According to GLLB-SC, Se3Cl2 [P21/c] (remark: doubtful) has an electron effective mass of 1.00 electron masses. At the MACE-MPA-0 (machine-learned potential) level, Sc2RuAlO6 [I4/m] shows a lowest optical phonon at the zone centre (negative if imaginary) of -318.8 cm⁻¹.